formula  symmetry  functional  remark  formation energy from the elements [eV atom⁻¹]
Co3Fe  I4/mmm, #139  PBEsol  -  0.0
Ga5Sn2  C2/m  PBEsol  -  0.0
AlGa2PSb2  Imm2, #44  r²SCAN  -  -0.3
Ba2InO4  I4/mmm, #139  r²SCAN+D4  -  -2.3
Co2Cu2Pt  R-3m, #166  r²SCAN  doubtful: it includes the strain energy of another functional's geometry  0.1
ordered Sc0.2In0.4Al0.4N  R3m, #160  PBEsol  -  -0.8
NbMoTe4  P-3m1  r²SCAN  doubtful: it includes the strain energy of another functional's geometry  -0.4
Ag4Ru5  I4/mmm, #139  LDA  doubtful: it includes the strain energy of another functional's geometry  0.2
HgSe2Sn  Cm, #8  r²SCAN-L  -  -0.2
Cu2GePSc  I4mm, #107  PBEsol  -  -0.5
Al3CeNi2  P6/mmm, #191  SevenNet-0 (machine-learned potential)  -  -0.6
Mg2CdZnSe4  I-42m  r²SCAN  -  -1.1
CoO4Ti2  Fd-3m, #227  r²SCAN  doubtful  -2.7
AgRh7  R-3m  PBEsol  -  0.1
ordered Ta0.5Nb0.5W0.5Mo0.5  F-43m, #216  r²SCAN  -  -0.1
SnSSe  Pm  r²SCAN  doubtful: it includes the strain energy of another functional's geometry  -0.5
AlInSeTe3Zn  P1, #1  r²SCAN  doubtful: it includes the strain energy of another functional's geometry  -0.6
Cl2HgNO3Rb  P6_3/mmc, #194  PBEsol  -  -0.9
BIn3Sb4  Amm2, #38  PBEsol  -  0.2
La2Mo2Al2C  C2/m  MACE-MPA-0 (machine-learned potential)  -  -0.3
Be3Mg2S4Se  Imm2, #44  PBEsol  -  -1.1
Co2Mo4Ta3  P-3m1, #164  PBEsol  -  0.1
C2F6SiTi6  P-31m, #162  r²SCAN+rVV10  -  -2.2
S3SbSc4  Pmm2, #25  r²SCAN  -  -1.8